Computed values

Calculations on In5P2Sb3 (I-4m2, #119) with r2SCAN yield an energy of formation of -0.25 eV per atom.
Calculations on CdSrBaSb2 (Cmc21, #36) with r2SCAN yield an energy of formation of -1.09 eV per atom.
Calculations on MgIn2 (I4/mcm, #140) with PBEsol yield an energy of formation of -0.02 eV per atom.
Calculations on Cu2Au3 (Immm, #71) with PBEsol yield an energy of formation of -0.04 eV per atom.